Task: estimate the r2SCAN+rVV10 result for C5H13KN2O9P2 (P-1, triclinic).
Answer: B/G 2.70, P-wave velocity VP 4.57 km s⁻¹, transverse wave speed cT 2.27 km s⁻¹, average acoustic velocity 2.55 km s⁻¹, Debye temperature θD 360 K and κ_min 1.1 W/m-K